## Al2 O4 Pb1 [#40]
PBE results
total magnetic moment per atom: 0.00 μB per atom

## gamma-FeSi₂
PBE results
total magnetic moment per atom: 0.07 μB per atom

## melilite-type Ca₂ZnGe₂O₇
r2SCAN results
total magnetic moment per atom: 0.00 μB per atom

## Cl4 O4 Pb1 U2 [#12]
r²SCAN+rVV10 results
total magnetic moment per atom: 0.00 μB per atom

## trigonal Rb₂GeF₆
r2SCAN results
total magnetic moment per atom: 0.00 μB per atom

## NpIr2Ge2 [P4/nmm]
r2SCAN results
total magnetic moment per atom: 0.00 μB per atom

## F3 Hg1 Sr1 [#139]
r2SCAN results
total magnetic moment per atom: 0.00 μB per atom

## Au1 Cs3 Sn2 [#146]
r2SCAN results
total magnetic moment per atom: 0.00 μB per atom

## Fe1 Ir1 O6 Sr2 [#139]
r2SCAN results
total magnetic moment per atom: 0.00 μB per atom

## Cl6 Co1 Cu2 [#58]
r²SCAN+rVV10 results
total magnetic moment per atom: 0.56 μB per atom

## B1 Hf2 Te2 [#166]
r²SCAN+rVV10 results
total magnetic moment per atom: 0.00 μB per atom

## ThCoAl2Ge [I4mm]
r2SCAN results
total magnetic moment per atom: 0.00 μB per atom